First-principles data

| compound | space group | case | functional | result |
|---|---|---|---|---|
| titanium tin nitride Ti3SnN | Pm-3m | - | r2SCAN | G 75 GPa; Young modulus 193 GPa |
| Ni2SiO4 | Fd-3m | - | HSE06 | calculated energy gap 5.06 eV |
| Rh(001)/YAlO3(001) (orthorhombic perovskite structure) interface | - | - | r2SCAN+rVV10 | equilibrium interface separation deq 1.89 angstrom |
| Pd5B2(100) [C2/c]/WSe2(0001) [P63/mmc] stack | - | - | r2SCAN+rVV10 | shortest interfacial contact distance 2.51 angstrom; dipole potential step across the interface 0.473 eV |
| YMgPt intermetallic | P-62m | (21-30)-oriented surface | r2SCAN | γ_surf 1.21 J/m² |
| HfB2(10-11) [P6/mmm]/Pd3B(001) [Pnma] stack | - | - | r2SCAN+rVV10 | work of separation W_sep 3.54 J/m²; shortest interfacial contact distance 1.67 angstrom; contact potential difference Φ(HfB2) − Φ(Pd3B) -0.612 eV |
| 2L As | - | - | r2SCAN+rVV10 | ideal work of separation 0.211 J/m²; interlayer sliding stiffness 10.1 GPa/nm; vertical gap between the layers' outermost atomic centres 3.37 angstrom |
| CoSi on AlGaAs2(001) | - | - | r2SCAN | interfacial energy 1.88 J/m² |